Within r2SCAN, RbNa8Ga3P6 [Pnma] is found to have a ρ of 2.60 g/cm3, a formation energy with respect to competing phases of -11 meV atom⁻¹ and a cohesive energy per atom of 2.68 eV/atom. Experimentally, RbNa8Ga3P6 (phase not stated) has a density of 2.58 g/cm³ (single crystal, 200 K, orthorhombic, X-ray density).